DFT results

formula	case	functional	remark	result
(0001)-oriented α-Al2O3 with its surface hydroxylated to 15.3 bridging OH per nm²	C atom (in C6H18N3Zr; bonded to 3 H and N; one of 6 alike) of the adsorbed product of the step O-H* + Zr(NMe2)4 → O-Zr(NMe2)3* + HNMe2, surface coverage 0.73 nm⁻²	r2SCAN+rVV10	the product may have lower forms	internuclear distance of the carbon-hydrogen bond 1.10 Å; internuclear distance of the carbon-nitrogen bond 1.45 Å; height h above the top non-H atom of the adsorbate-free slab 4.2 Å
bare RuAl(110)	C atom (bonded to H, N and C, and to Al and Ru of the surface) of intact adsorbed pyridine, coverage 1.00 per nm²	r2SCAN+rVV10	-	internuclear distance of the carbon-hydrogen bond 1.13 Å; internuclear distance of the carbon-nitrogen bond 1.40 Å; bond distance R(C–C) 1.47 Å; d(C–Al_surf) 2.17 Å; d(C–Ru_surf) 2.31 Å; height h above the top non-H atom of the adsorbate-free slab 1.7 Å